Formula & Space group & Method & Remark & Enthalpy of formation [eV/atom] & experiment \\
\hline
Ag$_{2}$GeS$_{3}$ & Cmc2$_{1}$ & PBEsol & - & -0.24 & formation enthalpy -198 kJ/mol, or -0.342 eV/atom (298 K, EMF) \\
NiAuS$_{2}$ & C2/c & vdW-DF2 & doubtful: it includes the strain energy of another functional's geometry & -0.19 & - \\
AlZn$_{3}$Ba$_{4}$ & Pmm2 & WC & doubtful: it includes the strain energy of another functional's geometry & -0.12 & - \\
Mg$_{2}$SiS$_{4}$ & P-3m1 & PBEsol & - & -1.15 & - \\
MgCd2Cu2O5 & Cm & LDA & not the ground state; doubtful: it includes the strain energy of another functional's geometry & -1.31 & - \\
C$_{6}$H$_{14}$N$_{4}$O$_{4}$Te$_{2}$ & P-1 & PBEsol+D3(BJ) & doubtful: it includes the strain energy of another functional's geometry & -0.38 & - \\
Ni$_{2}$CdBr$_{6}$ & P-31m & r2SCAN+rVV10 & - & -1.00 & - \\
In$_{2}$Au$_{4}$YCe & P4/mmm & r2SCAN & doubtful: it includes the strain energy of another functional's geometry & -0.75 & - \\